We ran r2SCAN meta-GGA on C3 Co3 Ti4 Zr2 (space group C2/c) and found that its shortest Ti–C bond length is 2.10 Å, its shortest Zr–C bond length is 2.30 Å and its shortest Ti–Co bond length is 2.54 Å.